Simulation summary

SiGe (F-43m) with Ga on 3.12% of the Ge sites (7.3×10²⁰ cm⁻³), ordered alloy, periodic array of neutral dopants, at the undoped r2SCAN lattice, no spin-orbit coupling; HSE06 on r2SCAN geometries (remark: not checked against measurements); dopant scattering potential for holes (rms matrix element times cell volume, between states 0.57 Å⁻¹ apart and 0.34 eV from the band edge) 60 eV Å³
a-InGaZnO (In:Ga:Zn = 1:1:4), Zn atom (bonded to 4 O; 2.49 Å from the defect) at an O vacancy holding two H (charge +2; as one H on metal and a hydroxyl; the missing O was bonded to 1 Ga and 2 Zn; nearest metals Ga at 1.8 Å, Zn at 1.9 Å, Zn at 2.9 Å, Ga at 3.3 Å and Zn at 3.4 Å); r²SCAN (remark: such values missed their lab check; a learned potential made the glass; the sign means little, as η is near 1); quadrupole coupling C_Q of ⁶⁷Zn -12.2 MHz; field-gradient asymmetry η 0.93
Cl loss from adsorbed MoO(NH2)Cl3 to give MoO(NH2)Cl2* and Cl* on β-Mo2N(001) with Mo/N termination; RPBE//rev-vdW-DF2 (remark: this method puts whole depositions too far uphill); reaction energy (each species adsorbed separately) -0.62 eV
NH2/NH-terminated amorphous Si3N4 after structural rearrangement, one impact of a neutral 25 eV Ar atom, incident along the normal, aimed at a point 0.1 Å from the highest Si atom, on a line that passes 0.60 Å from H 0.7 Å above the top and 0.66 Å from N at the top, slab at 0 K, depths below the host's highest atom, negative above it; r2SCAN molecular dynamics (remark: the total energy wasn't well conserved; one trajectory, not a mean; a learned potential made the glass); kinetic energy of the slab (at 36.8 fs) 13.07 eV; kinetic energy of the slab (at 50.7 fs) 7.86 eV; kinetic energy of the slab (at 80.8 fs) 8.74 eV; kinetic energy of the slab (at 108.7 fs) 8.91 eV; kinetic energy of the slab (at 153.9 fs) 7.10 eV; kinetic energy of the slab (at 174.7 fs) 8.25 eV
gas-phase ion-pair formation e⁻ + Zn(allyl)Me → Zn(allyl)⁺ + CH3⁻ + e⁻; CCSD(T)//ωB97X-D3(BJ) (remark: not checked against measurements); thermochemical threshold energy at 0 K 10.03 eV
Mg on Cu sites at the (211) twin boundary in θ-CuAl2, one solute per 0.74 nm² of boundary area; r²SCAN (remark: not checked against measurements; a lower, rearranged form isn't counted); Rice-Wang change in the work of separation per solute atom (negative if embrittling) (solute at its most stable site on either fracture surface) -0.85 eV; change in the work of separation per area (solute at its most stable site on either fracture surface) -0.18 J/m²; free-surface segregation energy from a substitutional site in bulk CuAl2 (negative if bound) (solute at its most stable site on either fracture surface) -1.56 eV
alpha-quartz silicon(IV) oxide [P3_221, no. 154], vacancy-C pair (V_O–C_Si), charge +1, spin 1/2, about C1 symmetry, nucleus: C with 3 O at 1.27 to 1.28 Å, part of the defect, 3.67 Å from the atom with the most spin; r2SCAN on HSE06 geometries (remark: this charge is never the stable one); net spin on the atom (in its Voronoi cell) 0.022 electrons
porous organosilicate glass (SiCOH) with a CH3:Si ratio of 2:3 (Si27C18O45H54 model), one Xe atom, at the minimum-energy site of one simulation cell, centre 3.01 Å from the closest atom of the guest-free glass, closest contact Xe···H = 3.25 Å; r2SCAN on r2SCAN+rVV10 geometries (remark: not checked against measurements; the glass is a bond-switching model); solution energy (from the free gas, negative if bound) -0.04 eV
free-standing wurtzite (P6_3mc) ZnO(11-20) slab with 10 cation layers, biaxially strained by +2%, no adsorbates; one-shot HSE06 on r2SCAN+rVV10 orbitals and geometries (remark: not checked against measurements; the k-mesh can miss a band edge); ionisation energy (mean of both faces) 7.31 eV; electron affinity (mean of both faces) 4.61 eV; theoretical band gap (counting any surface states) 2.71 eV
the gas-phase dissociative ionization e⁻ + CdS → Cd⁺ + S + 2 e⁻; PBE0-D3(BJ)//ωB97X-D3(BJ) (remark: not checked against measurements); thermochemical threshold energy at 0 K 9.84 eV
gaseous Si(OH)(OtBu), name: (tert-butoxo)(hydroxo)silicon; ωB97M-V without VV10//ωB97X-D3(BJ); dipole moment 1.28 D
trimolybdenum silicide [Pm-3n, no. 223], atomic site-swapping disorder, degree of long-range order η = 0.50, 1 for perfect order, 0 for a random alloy; r2SCAN on PBEsol geometries; rough share of the projected density of states at the Fermi level (on Si) 3 %; rough share of the projected density of states at the Fermi level (on Mo) 97 %